Compound & Case & Method & Remark & Effective correlation energy U [eV] \\
\hline
N occupying the oxygen site in amorphous 10:1:1 In-Ga-Zn oxide & in place of an O atom that had three In nearest neighbors at 2.01, 2.12 and 2.14 Å & HISS & a learned potential made the glass; not checked against measurements, and a related check on crystals missed; a single hole may be bound too weakly; one site in one model & 0.57 \\